DFT results

gaseous TaOI2, name: diiodooxotantalum
functional: ωB97M-V//ωB97X-D3(BJ)
remark: a ground state's spin is unsure
Ta 5d component of the MO hosting the attached electron after geometry relaxation of the anion: 80 %
I 5p component of the MO hosting the attached electron after geometry relaxation of the anion: 16 %
proportion of the added electron's orbital lying outside the occupied shells of the free atoms at the optimized anion geometry: 4 %
r$_{rms}$ of the extra electron's orbital in the relaxed anion: 1.8 angstrom

reaction step from MoO$_2$Br$_2$* and SiH$_3$* to MoO$_2$Br* and SiH$_3$Br* on the Mo(110) facet
functional: harmonic transition-state theory on rev-vdW-DF2
remark: this method missed its lab check on barriers; a much lower path may exist; only an estimate, as no saddle converged; further bonds break past the saddle
200 °C forward rate constant per site at unit coverages, log10(k/s⁻¹): -36.0
300 °C forward rate constant per site at unit coverages, log10(k/s⁻¹): -27.1
400 °C forward rate constant per site at unit coverages, log10(k/s⁻¹): -20.9
log10(k$_{rev}$/s⁻¹) at 300 °C, per site at unit coverages: -18.5

OH-terminated amorphous SiO$_2$ (4.1 OH nm⁻²), band of the bend of OH bonded to Si (mixed with the Si-O stretch of OH bonded to Si; motion of the slab's own bonds; the higher in wavenumber of 2 such; 2 modes per cell) at the reacting site before the step O-H* + O-SiCl3* → (O)2SiCl2* + HCl (earlier: SiCl4 binds at O-H and loses Cl as HCl), 1.5 nm² cell
functional: PBEsol
remark: such values missed their lab check in r2SCAN+rVV10; one small patch, and a learned potential made the glass
mean harmonic wavenumber weighted by IR intensity: 1034 1/cm

O$_2$ on the bare (10-10) surface of wurtzite ZnO, coverage 0.75 per nm², intact
functional: r²SCAN+rVV10
remark: not checked against measurements
ΔE$_{ads}$ (negative means binding): -0.26 eV

otherwise H-covered Ge(110), band of the Ge-H stretch of GeH bonded to three Ge (one mode per cell) at the reacting site after the step GeH3* → GeH* + H2(g) (at two bonded surface atoms (Ge-GeH3 and Ge-H)), 1.4 nm² cell
functional: rev-vdW-DF2
remark: not checked against measurements; the product may have lower forms
surface-normal component of the infrared intensity per cell: 4.8 km/mol

aqueous [MoCl(OH)$_4$(H$_2$O)]⁻ ion, octahedral, triplet
functional: B3LYP-D4/C-PCM with 12 explicit outer waters
mean Mo–Cl bond distance: 2.519 angstrom
mean molybdenum–oxygen distance for coordinated OH⁻: 1.987 angstrom
mean Mo–O(H2O) bond length: 2.250 angstrom
number of solute–outer water hydrogen bonds with the solute as donor: 6
number of HOH···solute hydrogen bonds from the outer waters: 8

V_O defect in the interface region of a-HfO$_2$ on a-In$_3$GaZn$_2$O$_8$, 1.2 Å into the amorphous HfO2 from interface 2, total charge +1, reaction: H in the O vacancy → the vacancy + H on a nearby anion
functional: r²SCAN + harmonic transition-state theory
remark: one path at one site in one model; only H's modes are counted; no tunnelling; not checked against measurements
H/D KIE for the forward step at 125 °C: 1.9
H/D KIE for the forward step at 400 °C: 1.6

Ir self-diffusion along the coincidence interface of Ir(111) with Si-terminated 3C-SiC(111), matched at 4:3 surface cells, rotated by 30°, SiC strained by 1.9% and 1.9%
functional: r2SCAN
remark: this method missed its lab check; an idealized interface
iridium vacancy formation energy: 1.28 eV
formation energy of the Ir self-interstitial atom (SIA): 3.57 eV

amorphous Si$_3$N$_4$ (NH$_2$: 4.3 nm⁻², NH: 4.3 nm⁻²), C atom (bonded to 3 H and N; C-N 1.45 Å; one of 7 alike) of intact adsorbed Zr(NMe2)4, coverage 0.86 per nm²
functional: PBEsol ΔSCF on r²SCAN+rVV10 geometries
remark: not checked against measurements; one small patch, and a learned potential made the glass; the surface is metastable, as it has a lower form; partly dissociated, with a bond stretched by over 18%; a bond of the surface opens
binding-energy shift of the C 1s photoelectron peak relative to the C site bonded to 3 H and N in the gas-phase TDMAZ precursor: -0.71 eV

the gas-phase dissociation GeH2(OMe) → GeH(OMe) + H
functional: r²SCAN-D4//ωB97X-D3(BJ)
remark: not checked against measurements
D_0: 1.89 eV

tetragonal P4mm KNbO$_3$(001) slab between two Co-terminated CoAl(001) contacts held at the same potential, 17 cation planes thick, ending in KO, CsCl-type CoAl strained to fit the film, abrupt single-domain model
functional: PBEsol with a finer k-mesh on r²SCAN+rVV10 geometries
remark: the same calculation in HSE06 missed its lab check; sensitive to spin; carriers spilled into the film in r2SCAN+rVV10, so barriers and fields reflect a pinned band edge, not the interface
electron SBH at the interface on the tail side of the polarization vector: 0.48 eV
electron barrier height for polarization directed toward the interface: -0.09 eV
hole Schottky barrier height with polarization pointing away from the interface: 1.07 eV
Φ$_p$ (P pointing toward the interface): 1.63 eV

amorphous oxide with a metal composition of In:Ga:Zn = 3:2:1, O atom (bonded to 1 In, 1 Ga and 1 Zn; 3.17 Å from the defect) at an O vacancy holding two H (charge +2; as one H on metal and a hydroxyl; the missing O was bonded to 2 In and 1 Zn; nearest metals In at 1.9 Å, Zn at 2.3 Å, In at 2.6 Å, Ga at 2.9 Å and Ga at 3.3 Å)
functional: r2SCAN
remark: such values missed their lab check; a learned potential made the glass
electric quadrupole coupling constant C_Q of the O-17 nucleus: -5.21 MHz
quadrupolar asymmetry: 0.82

elementary step SiHBr* + * → SiH* + Br* on TaSi$_2$(10-12) with Si termination
functional: harmonic transition-state theory on rev-vdW-DF2
remark: this method missed its lab check on barriers; the surface itself rearranges
log₁₀ of the forward rate constant k$_f$ (s⁻¹) at 200 °C: 6.6
log₁₀ of the forward rate constant k$_f$ (s⁻¹) at 300 °C: 7.8
log₁₀ of the forward rate constant k$_f$ (s⁻¹) at 400 °C: 8.6

second intermediate in the aqueous cleavage of the Si-N bond of Si(OSiH3)(NH2)2-NHSiH3 (a cluster model of silicon oxynitride) by HF2⁻, 3 further explicit waters, etchant at 1 mol/L, associative path; at this point: adduct
functional: ωB97M-V/SMD//B3LYP-D4
WBI(Si–N_leaving): 0.45
IAO partial charge of the central Si: 1.82 e
intrinsic atomic orbital (IAO) charge of the departing nitrogen: -0.98 e
Wiberg bond index of the newly formed Si–F bond: 0.49

4H-carborundum (space group P6$_3$mc, no. 186), C–O complex (C$_\text{Si}$–O$_\text{C}$), in its lowest form at each charge
functional: r2SCAN
remark: not checked against measurements
relaxation volume of the defect with charge 0: -7.6 Å^3
rate of change of formation energy with (001) in-plane biaxial tensile strain at charge 0: 119 meV/%
strain derivative of the defect formation energy for uniaxial stress along [100] (tensile strain positive), charge state 0, minimum over defect orientations: -17 meV/%
highest slope of formation energy vs. tensile strain among defect orientations, uniaxial stress along [100], charge 0: 176 meV/%

amorphous oxide with a metal composition of In:Ga:Zn = 10:1:1, O atom (bonded to 3 In and 1 Zn; 3.79 Å from the defect) at interstitial H (charge +1; as a hydroxyl; nearest metals In at 2.6 Å, In at 2.7 Å, In at 2.8 Å, Ga at 3.0 Å and In at 3.2 Å)
functional: LAK on r²SCAN geometries
remark: such values missed their lab check; a learned potential made the glass
electric quadrupole coupling constant C_Q of the O-17 nucleus: 2.51 MHz

reaction MoO2Br2* + Si* → MoO2Br* + SiBr* on Si-terminated tetragonal MoSi2(112) precovered with 12.1 O per nm², 1.24 nm² cell
functional: harmonic transition-state theory on rev-vdW-DF2
remark: this method missed its lab check on clean surfaces' barriers; the surface itself rearranges; the layer rearranges into a higher form than its reference, and a lower one may exist; it may split as it lands; the layer has a lower arrangement that the search missed; the barrier may be too high, as the path starts above the reactants' lowest state; the saddle has no imaginary mode on a rigid slab; may include a further rebuilding of the surface
200 °C forward rate constant per site at unit coverages, log10(k/s⁻¹): -19.0
300 °C forward rate constant per site at unit coverages, log10(k/s⁻¹): -13.9
400 °C forward rate constant per site at unit coverages, log10(k/s⁻¹): -10.3

the transition state of the gas-phase reaction WCl5 + Si(OCH3)(OSiH3)3 → W(OSi(OSiH3)3)Cl4 + CH3Cl, doublet path, step 1 of 2; second reactant: a molecular model of a methoxy group; surface modeled: silica
functional: ωB97X-D3(BJ)
magnitude of ν$_{imag}$: 777 1/cm
d(W–C) of the additional bond between the reactants: 3.56 angstrom
Mayer bond order of the additional W–C bond between the two reactants: 0.20
net charge of the first reactant fragment from Hirshfeld population analysis: 0.00 e
spin density summed over the first reactant's atoms: 0.41

the gas-phase reaction MoO2Br2 + SiH3OH → MoO(OSiH3)(OH)Br2, second reactant: a molecular model of a lone silanol, in its smallest model; surface modeled: silica
functional: r²SCAN-D4//ωB97X-D3(BJ)
remark: not checked against measurements
ΔH of reaction at 298 K: -26.1 kJ mol⁻¹

Si dangling bond with two Ge back bonds and one Si back bond near the interface between a HfO$_2$/SiO$_2$ stack and Si$_{0.75}$Ge$_{0.25}$(001) strained to the Si lattice constant, 0.6 Å into the Si0.75Ge0.25 from interface 4, the lower (001) face of Si0.75Ge0.25 against SiO2, total charge 0, reaction: Si-H → bare Si + H on a nearby anion
functional: RPBE
remark: one path at one site in one model; the same calculation in HSE06 missed its lab check
forward reaction barrier: 2.08 eV

reaction Ti(N(CH3)2)2Cl2* → Ti(N(CH3)2)2Cl* + Cl* on Al-terminated γ-TiAl(110)
functional: optB88-vdW//rev-vdW-DF2
remark: the same calculation in rev-vdW-DF2 missed its lab check
transition-state energy relative to the adsorbed reactant: 0.56 eV
E$_{TS}$ relative to the gas-phase reactant: -1.84 eV

reaction Ru(EtCp)(dmpd)* → Ru(CH3C(CH)CHC(CH2)CH3)(EtCp)* + H* on Ru(0001) precovered with 1.3 dmpd per nm², 1.59 nm² cell, dmpd: 2,4-dimethylpentadienyl
functional: harmonic transition-state theory on optB88-vdW//rev-vdW-DF2
remark: the same calculation in rev-vdW-DF2 missed its lab check on clean surfaces' barriers; may be too fast, as any rise to the separated fragments isn't counted
log₁₀ of the forward rate constant k$_f$ (s⁻¹) at 200 °C: 4.6
log₁₀ of the forward rate constant k$_f$ (s⁻¹) at 300 °C: 6.0
log₁₀ of the forward rate constant k$_f$ (s⁻¹) at 400 °C: 7.0

BeI + I⁺ + 2e⁻ channel in the electron ionization of gas-phase BeI$_2$
functional: B2GP-PLYP-D3(BJ)//ωB97X-D3(BJ)
remark: not checked against measurements
0 K thermochemical threshold energy: 14.18 eV

clean W(110) surface, reaction MoCl5 → MoCl4* + Cl* at a full inhibitor layer of 1-hexene (bound by BuCHCH2 → C6H11* + ½ H2; 3.4 per nm²), less one molecule per cell,, 1.48 nm² cell
functional: r²SCAN+rVV10
remark: an unconfirmed saddle; the inhibitors move aside, over an unknown barrier
QTAIM charge of the reacting Mo atom at the transition state: 1.13 e
QTAIM charge of the reacting Cl atom at the transition state: -0.63 e

zinc-blende Si$_{0.5}$Ge$_{0.5}$, P–F complex (P$_\text{Ge}$–F$_\text{i}$), an ordered alloy, charge 0, atom: Si with 1 F at 1.77 Å and 3 Ge at 2.41 Å, 1.8 Å from the defect
functional: PBEsol ΔSCF on r²SCAN geometries
remark: such values missed their lab check; one k-point can split like atoms by about 0.3 eV; the frozen core may make Si's shifts 10 to 20% too large
ΔBE(Si 2p) vs. defect-free bulk: 0.59 eV

amorphous In-Ga oxide (In:Ga = 1:2), In atom (bonded to 5 O; to 6 O without the defect; 2.59 Å from the defect) at interstitial H (charge -1; as a hydroxyl; nearest metals In at 2.6 Å, In at 2.8 Å, Ga at 2.9 Å, Ga at 3.0 Å and Ga at 3.4 Å)
functional: HSE06 on r²SCAN geometries
remark: such values missed their lab check, which had only other elements; a learned potential made the glass; metals trap two of the electrons, and in HSE06 such forms are almost never as stable as charge +1
quadrupole coupling constant C_Q of ¹¹⁵In: 190 MHz

bixbyite diindium trioxide (space group Ia-3, no. 206), interstitial O (O$_\text{i}$), charge +2, C1 symmetry, local vibrational mode: the highest of 2
functional: HSE06 at r²SCAN's lattice
remark: its lab check passed, but had no case like this
mode frequency (harmonic): 1005 1/cm

amorphous Al2O3 with 7.2 OH per nm², reaction Mo(CO)6 → Mo(CO)5* + CO at a full inhibitor layer of 1,3-dimethylimidazol-2-ylidene (bound by IMe → IMe*; 0.9 per nm²), 1.11 nm² cell, gas at 10 Pa
functional: transition-state theory on optB88-vdW//r²SCAN+rVV10
remark: not checked against measurements; one patch of a glass that a learned potential made; the slab has a lower form; with estimated vibrations
log₁₀ of the net reaction rate per surface site (s⁻¹) at 150 °C, side reactions ignored: -1.1
log₁₀ of the net reaction rate per surface site (s⁻¹) at 250 °C, side reactions ignored: -0.9
log₁₀ of the net reaction rate per surface site (s⁻¹) at 350 °C, side reactions ignored: -0.7

amorphous InGaZnO4 with 6.9 OH per nm², Si atom (bonded to 2 N and 2 C) of intact adsorbed SiMe2(NMe2)2, coverage 0.86 per nm²
functional: HSE06 ΔSCF on r²SCAN+rVV10 geometries
remark: its lab check passed, but had no case like this; one small patch, and a learned potential made the glass; the surface is metastable, as it has a lower form; a bond of the surface opens
silicon 2p3/2 ionisation energy referred to the adsorbate-free surface's vacuum level after calibration against a single measured line: 106.14 eV

aqueous Sc(OH)F(H$_2$O)-OSc(OH)$_2$(H$_2$O) + HF$_2$⁻ reaction (Sc–O cleavage, Sc$_2$O$_3$ cluster model), 3 further explicit waters, etchant at 1 mol/L, a path on which the metal first binds the new group
functional: ωB97M-V/SMD//B3LYP-D4
remark: this method missed its lab check; includes the metal's uptake of water; the metal may hold too few waters; forms with a further bridge, which can be much lower, were left out
ΔG of the product complex vs. separated reactants (25 °C): -108.8 kJ mol⁻¹

[Ti(C$_5$H$_7$O$_2$)(OH)$_3$(H$_2$O)] in aqueous solution, distorted octahedral, singlet, ligand bound by 2 carbonyl O; ligand, in any protonation state: acetylacetonate
functional: ωB97M-V/SMD//B3LYP-D4 with no outer waters
lowest Wiberg bond order from Ti to the ligand's carbonyl O: 0.43
highest Wiberg bond order from Ti to the ligand's carbonyl O: 0.44
lowest Ti–OH Wiberg bond index: 0.89
Ti–OH Wiberg bond order (highest value): 0.97
Ti–O(H2O) WBI: 0.20

an isolated pair of neutral Rh and Re atoms, lowest electronic state found, head-on collision, by centre-of-mass energy
functional: scalar-relativistic CCSD(T)
remark: not checked against measurements; lacks spin-orbit coupling, which matters here
minimum interatomic separation R$_{min}$ in a collision at 3 eV: 1.718 angstrom
minimum interatomic separation R$_{min}$ in a collision at 10 eV: 1.571 angstrom
minimum interatomic separation R$_{min}$ in a collision at 30 eV: 1.395 angstrom
minimum interatomic separation R$_{min}$ in a collision at 100 eV: 1.170 angstrom